Simulation summary

IrAsTe [P21/c] by PET-OMAD-S (machine-learned potential) → lowest optical phonon frequency at Γ (imaginary shown as negative) 80.80 cm^-1
YIr4Ga6 [I-42m, #121] by PET-OMAD-S (machine-learned potential) → lowest optical phonon frequency at Γ (imaginary shown as negative) 68.94 cm^-1
TiNiAl2 [Cmcm, #63] by PBEsol → lowest optical phonon frequency at Γ (imaginary shown as negative) 158.8 cm^-1
BaCaFeN2 [C2/m, #12] by PET-OMat-S (machine-learned potential) (remark: not the ground state) → lowest optical phonon frequency at Γ (imaginary shown as negative) 82.25 cm^-1
Li2SrAg2P2 [R-3m, #166] by PET-MAD-S 1.6 (machine-learned potential) → lowest optical phonon frequency at Γ (imaginary shown as negative) 67.52 cm^-1
ScRhCoIn [F-43m] by PBEsol → lowest optical phonon frequency at Γ (imaginary shown as negative) 178.1 cm^-1
NiCu3Al3 [R3m, #160] by SevenNet-0 (machine-learned potential) → lowest optical phonon frequency at Γ (imaginary shown as negative) 56.52 cm^-1
Ag3Cu4 [I4/mmm, #139] by MACE-MPA-0 (machine-learned potential) → lowest optical phonon frequency at Γ (imaginary shown as negative) 62.76 cm^-1
TiAlV2C4 [C2/m, #12] by MACE-MPA-0 (machine-learned potential) → lowest optical phonon frequency at Γ (imaginary shown as negative) 148.5 cm^-1
CaCoNi2Ga4 [R-3m, #166] by MACE-MPA-0 (machine-learned potential) → lowest optical phonon frequency at Γ (imaginary shown as negative) 81.38 cm^-1
BaSc4Al5 [P4/mmm, #123] by PET-MAD-S 1.6 (machine-learned potential) → lowest optical phonon frequency at Γ (imaginary shown as negative) 69.78 cm^-1
TiPdZnAl [F-43m, #216] by PBEsol → lowest optical phonon frequency at Γ (imaginary shown as negative) 121.5 cm^-1
V4Pd5 [I4/mmm] by PBEsol → lowest optical phonon frequency at Γ (imaginary shown as negative) 93.38 cm^-1
Zr2BTe [P6_3/mmc, #194] by PBEsol → lowest optical phonon frequency at Γ (imaginary shown as negative) 91.85 cm^-1
SrLaIn [P6_3/mmc, #194] by PET-MAD-S 1.6 (machine-learned potential) → lowest optical phonon frequency at Γ (imaginary shown as negative) 66.57 cm^-1
Co2NiAl3 [P3m1, #156] by PBEsol → lowest optical phonon frequency at Γ (imaginary shown as negative) 81.28 cm^-1
MoPd5 [Cmmm, #65] by PBEsol → lowest optical phonon frequency at Γ (imaginary shown as negative) 124.7 cm^-1
InGa2AlS6 [C2/c, #15] by SevenNet-l3i5+D3(BJ) (machine-learned potential) → lowest optical phonon frequency at Γ (imaginary shown as negative) 52.00 cm^-1
YNi2Sb2 [P4/nmm, #129] by PBEsol → lowest optical phonon frequency at Γ (imaginary shown as negative) -27.82 cm^-1
Pt3S2Se2Te2 [Cm] by PBEsol → lowest optical phonon frequency at Γ (imaginary shown as negative) 66.76 cm^-1
Pd3AsSe [C2/m, #12] by PET-OMAD-S (machine-learned potential) → lowest optical phonon frequency at Γ (imaginary shown as negative) 54.50 cm^-1
RhSn4 [P4/nbm, #125] by PBEsol → lowest optical phonon frequency at Γ (imaginary shown as negative) 51.56 cm^-1
CuZnBi [Cmcm, #63] by rVV10 → lowest optical phonon frequency at Γ (imaginary shown as negative) 35.62 cm^-1
K2AgAuTe2 [P-6m2, #187] by PBEsol → lowest optical phonon frequency at Γ (imaginary shown as negative) 32.25 cm^-1